| Crystal | Space group | Case | Functional | Remark | Result |
|---|---|---|---|---|---|
| Sc6SnGeN | F-43m | - | HSE06 | - | density of states within about 0.4 eV of the Fermi level 0.785 states/eV per atom |
| RuBiAs | P21/c | (010) surface, 6.4 Å film | r2SCAN | - | mean distance to the nearest neighbour 2.458 Å; distance between the film's outermost nuclei 5.277 Å; shortest distance between two atoms 2.326 Å |
| Ta7Rh6 | R-3m | (10-11) slab, 8.8-Å-thick slab | PBEsol | - | work function 4.42 eV |
| ScZrTiAl | P4/nmm | (100) slab, 4.2-Å-thick slab | r²SCAN+SOC | - | density of states within about 0.2 eV of the Fermi level 1.389 states/eV per atom |
| V4FeGe3 | I4/mcm | - | r²SCAN+rVV10 | - | magnetic moment 0.36 μB per atom |
| FrRbK2Br3Cl | Pm | - | r2SCAN | - | density 3.450 g/cm³; mean distance to the nearest neighbour 3.317 Å; lattice constant a 8.360 Å; lattice constant b 4.790 Å; lattice constant c 8.435 Å; β of the conventional cell 109.5 ° |
| Sr5Pd2Ag | Fmmm | neutral Sr vacancy (4-fold site), 32-atom cell, from the pure elements | PBEsol | doubtful: it relaxed to a cell whose proportions differ from the given one's by over 8% | formation energy 0.81 eV |
| Ca5Pb3 | P63/mcm | (10-11) surface, 7.8 Å film | r2SCAN | - | surface energy 0.70 J/m² |
| RbLi2F3 | Immm | (100) surface, 3.8 Å film | r2SCAN | - | surface energy 0.46 J/m² |
| VMo3B4 | Pm | - | r2SCAN | - | transverse speed of sound in a polycrystal 4.811 km/s; elastic Debye temperature 738.2 K |
| Ti2Co3NiAl10 | Amm2 | - | rMS-RPBEl | - | density of states within about 0.4 eV of the Fermi level 0.423 states/eV per atom |
| SrAu11Cu | P-1 | - | r²SCAN+SOC | doubtful | density of states within about 0.4 eV of the Fermi level 0.252 states/eV per atom |
| ordered Zr0.8Ti0.2In | P4/mmm | (110) slab, 6.5-Å-thick slab | r²SCAN+SOC | - | work function 3.95 eV |
| Sc3AsSeS | Imm2 | - | HSE03 | - | computed band gap 0.00 eV |
| MgCd2Zn3S6 | P3m1 | - | DD-RSH-CAM | - | computed widest gap near the Fermi level 3.166 eV; computed gap between filled and empty levels 3.166 eV |
| Hf4Fe | - | slab cut parallel to the (100) plane, about 12 Å thick, with zirconium in place of the outermost hafnium | PBEsol | - | density of states within about 0.2 eV of the Fermi level 1.062 states/eV per atom |